Calculated properties

At the r²SCAN level, Ta3Pt4 [I4/mmm] shows a formation energy of -0.73 eV/atom.

According to r²SCAN, GeSi3 [Pmma] (+1% uniaxial strain along [100]) has a longest distance from Si to its first shell of neighbours of 2.391 Å and a mean transverse strain of -0.198 %.

According to HISS, magnesium zinc selenide (MgZnSe2) [R-3m] has an electron effective mass of 0.23 m_e.

According to DFT-LDA, GeAs4STe6 [P-3m1] has a volume of 25.2 Å³/atom.

According to M06-HF, rock-salt magnesium selenide [Fm-3m] (+4.5% (110) biaxial strain) has a calculated band gap of 6.92 eV. When unstrained MgSe (zinc blende, F-43m) is measured, the band gap is 4.05 eV (300 K).

At the r²SCAN level, intermetallic Ta4AlW5 [P4/mmm] (+1% (001) biaxial strain) shows a lowest optical phonon at the zone centre (negative if imaginary) of 45.81 cm⁻¹.

At the r2SCAN+D3(BJ)-ATM level, rubidium lithium indium chloride (RbLi2InCl6) [R-3] shows a volume of 27.4 Å³/atom.

At the HSE level, sodium gallium lead oxide (NaGaPbO4) [I-4] (in the NaGaGeO4 lattice) shows a calculated band gap of 3.07 eV.

At the GGA-PBEsol level, PbCdSSe [C2/m] (remark: doubtful) shows a mean electronic relative permittivity of 14.54 and a long-wavelength refractive index (mean over directions) of 3.813.

According to HISS, magnesium scandium carbide (Mg2Sc6C) [Fm-3m] has a Poisson's ratio (Hill average) of 0.209.

According to HSE, aluminum indium tungsten oxide (AlInWO6) [P312] (-1% (10-10) biaxial strain) has a calculated smallest direct gap of 3.996 eV.

According to HSE, intermetallic RuPt2AuAl2 [P-4m2] (in the RuPt2CuAl2 lattice) has a density of states within about 0.2 eV of the Fermi level of 0.372 states/eV per atom.